{"formula": "clean Cu(111) surface", "case": "reaction Ru(tmm)(CO)3 → Ru(tmm)(CO)2* + CO* (Ru(tmm)(CO)3 = tricarbonyl(trimethylenemethane)ruthenium) at a full inhibitor layer of HCOOH (bound by HCOOH → CHO2* + ½ H2; 6.7 per nm²), less one molecule per cell,, surface cell area 1.48 nm², p = 10 Pa", "xc": "transition-state theory on optB88-vdW//r²SCAN+rVV10", "remark": "not checked against measurements; from a constrained structure, not a true saddle; the inhibitors move aside, over an unknown barrier; the top may be a constrained point on the way into the layer; with estimated vibrations", "log10[k(250 °C)/s⁻¹] for the adsorbed precursor state reacting": -0.9}
{"formula": "amorphous HfO2 with 6.7 OH per nm²", "case": "reaction Hf(NMe2)4 → HfC8H24N4(H)* (in which the surface's O-H bond parts, with what it took from the surface in brackets; Hf(NMe2)4 = tetrakis(dimethylamido)hafnium) at a full inhibitor layer of phenylphosphonic acid (bound by PhPO3H2 + OH* → PC6H5O3* + H* + H2O; 3.3 per nm²), 1.19 nm² cell, gas at 10 Pa", "xc": "transition-state theory on rev-vdW-DF2//r²SCAN+rVV10", "remark": "not checked against measurements; one patch of a glass that a learned potential made; with estimated vibrations", "log10[k(250 °C)/s⁻¹] for the adsorbed precursor state reacting": -2.8}
{"formula": "α-cristobalite SiO₂(101) surface with 4.9 NH₂ groups per nm²", "case": "reaction N-H* + Hf(MeCp)2Me(OMe) → N-Hf(MeCp)2(OMe)* + CH4 (Hf(MeCp)2Me(OMe) = methoxo(methyl)bis(methylcyclopentadienyl)hafnium), surface cell area 1.63 nm², p = 10 Pa", "xc": "transition-state theory on rev-vdW-DF2//r²SCAN+rVV10", "remark": "this method missed its lab check on sticking probabilities; the slab has a lower form; the surface is metastable, as it has a lower form; with estimated vibrations", "log10[k(250 °C)/s⁻¹] for the adsorbed precursor state reacting": -1.9}
{"formula": "clean TiN(100) surface", "case": "reaction Ru(tmm)(CO)3 → Ru(tmm)(CO)2* + CO* (Ru(tmm)(CO)3 = tricarbonyl(trimethylenemethane)ruthenium) at a full inhibitor layer of diethyl sulfide (bound by Et2S → C2H5S* + C2H5*; 2.2 per nm²), surface cell area 1.78 nm², p = 10 Pa", "xc": "transition-state theory on rev-vdW-DF2//r²SCAN+rVV10", "remark": "not checked against measurements; a higher saddle may lie on the way; an unconfirmed saddle; its electronic state is in doubt; other bonds change too; with estimated vibrations", "log10[k(250 °C)/s⁻¹] for the adsorbed precursor state reacting": -7.2}